formula, space group, case, functional, remark, result, lab value
Cu3BaO4, "Cmmm, #65", -, HSE06, doubtful: it includes the strain energy of another functional's geometry, formation energy per atom -1.26 eV atom⁻¹, -
NdCuIn3, I4mm, -, r2SCAN, -, total magnetic moment per atom 0.69 μB/atom, -
Al3Ni, "Pmmm, #47", -2.4% biaxial strain in the (010) plane, HSE06, -, electronic density of states near the Fermi level (within about 0.2 eV) 0.301 states/eV per atom; average Fermi velocity 9.626 10⁵ m/s, -
Ru2La2MgLiSi4, "C222, #21", -1.5% biaxial strain in the (001) plane, r2SCAN, -, electronic density of states near the Fermi level (within about 0.2 eV) 0.673 states/eV per atom; strain energy 4.849 meV/atom; mean biaxial stress (tension positive) -2.862 GPa, -
BiCd2AcO6, "R3, #146", -, MGGAC, -, conduction-band effective mass 0.30 m_e, -
Ni3Pd3Fe2, "Pmmm, #47", -, r2SCAN+rVV10, -, electronic density of states near the Fermi level (within about 0.2 eV) 0.598 states/eV per atom; spin polarization ratio near the Fermi energy -55.04 %; Hill shear modulus 86.62 GPa; isotropic Young's modulus in the Voigt–Reuss–Hill (VRH) scheme 227.4 GPa; maximum spin magnetic moment on a single atom 3.410 Bohr magnetons; orbital magnetic moment of the most magnetic element 0.049 Bohr magnetons, -
R-Nb2O5, -, "+1.5% biaxial strain in the (100) plane, other dimensions held", HSE06, -, calculated E_g (direct) 4.550 eV; harmonic mean of the directional hole effective masses 1.928 m_e, "unstrained Nb2O5 (orthorhombic, Pbam): band gap 3.5 eV"
hexagonal Be3N2, -, "+3% biaxial strain in the (0001) plane, other dimensions held", rMS-RPBEl, -, conduction-band effective mass 0.34 m_e, -